DFT results

Calculations on Nb₅V₃S₂₀ (Cm) with r²SCAN+rVV10 yield a magnetic moment of 0.0 Bohr magnetons per atom.